{"formula": "gaseous MoCp2(OMe)", "case": "name: bis(cyclopentadienyl)(methoxo)molybdenum", "xc": "PBE0-D3(BJ)//ωB97X-D3(BJ)", "remark": "not checked against measurements", "IE_v [eV]": 6.00, "ionization energy (adiabatic) [eV]": 5.50, "E(neutral) − E(anion) with both at the neutral equilibrium geometry [eV]": 0.40, "adiabatic electron affinity [eV]": 0.77, "negative-ion vertical detachment energy [eV]": 0.97}